- AgCuIn2Te2S2 (C2, No. 5): r2SCAN+rVV10 magnetic moment 0.00 μ_B/atom
- Pd3CuGa4 (R3, No. 146): r2SCAN magnetic moment 0.00 μ_B/atom
- Mg6Rh5Au (Cmmm): r2SCAN magnetic moment 0.00 μ_B/atom
- Ba4FeIrO8 (Cmmm, No. 65): r2SCAN magnetic moment 0.00 μ_B/atom
- Al2GeSe (I-42d, No. 122): r2SCAN+rVV10 magnetic moment 0.00 μ_B/atom
- Ti2Nb2C3 (R-3m, No. 166): r2SCAN magnetic moment 0.00 μ_B/atom
- thallium(I) hexafluoroarsenate (TlAsF6) (R-3, No. 148): r2SCAN+rVV10 magnetic moment 0.00 μ_B/atom
- HfIrAl5 (P4/mmm): r2SCAN magnetic moment 0.00 μ_B/atom
- Cs2Li2As (P-3m1, No. 164): rev-vdW-DF2 magnetic moment 0.00 μ_B/atom
- rhombohedral B13C2: r2SCAN magnetic moment 0.00 μ_B/atom
- AlSiTe (R-3m, No. 166): r2SCAN+rVV10 magnetic moment 0.00 μ_B/atom
- Sr14Sn3As12 (R3, No. 146): r2SCAN magnetic moment 0.00 μ_B/atom
- Ge3AsP2 (C2/m, No. 12): r2SCAN magnetic moment 0.00 μ_B/atom
- CoSb3 (Im-3): r2SCAN magnetic moment 0.00 μ_B/atom
- smithsonite (zinc(II) carbonate) (R-3c, No. 167): optB86b-vdW magnetic moment 0.00 μ_B/atom
- Cs3MnBr5 (I4/mcm): r2SCAN (remark: the magnetic order is undecided) magnetic moment 0.00 μ_B/atom